Computed values

SrAu2Al3 (P6/mmm) / r²SCAN / resistivity times mean free path, ρλ (along c) 13.59 10⁻¹⁶ Ω m²